Simulation summary

orthorhombic Ir2RhYB2 [Cmmm, No. 65] by DFT-r2SCAN → ε_1 at 633 nm 1.0
tetragonal Co4Mn3Ge [I4/mmm, No. 139] by DFT-r2SCAN → ε_1 at 633 nm 15
MnPt5Si [P4/mmm] by DFT-r2SCAN → ε_1 at 633 nm -0.25
Fe2P-type Ni2P by DFT-r2SCAN → ε_1 at 633 nm 0.34
Zr4Rh2N [Fd-3m] by DFT-r2SCAN → ε_1 at 633 nm 0.01
rhombohedral BeRu3U2 [R-3m, No. 166] by DFT-r2SCAN → ε_1 at 633 nm -0.98
cubic Pd20Y3P6 [Fm-3m, No. 225] by DFT-r2SCAN → ε_1 at 633 nm -1.7
cubic Ni16Mn6As7 [Fm-3m, No. 225] by DFT-r2SCAN → ε_1 at 633 nm -1.3
Fe3Al2Si [P-3m1] by DFT-r2SCAN → ε_1 at 633 nm 0.03
tetragonal In3Sr5 [I4/mcm, No. 140] by DFT-r2SCAN → ε_1 at 633 nm -4.9, imaginary part of the dielectric function at 633 nm 17
orthorhombic Pt2Co [Cmcm, No. 63] by DFT-r2SCAN → ε_1 at 633 nm -16, imaginary part of the dielectric function at 633 nm 31
tetragonal ZnIr5Mg2B2 [P4/mbm, No. 127] by DFT-r2SCAN → ε_1 at 633 nm -1.0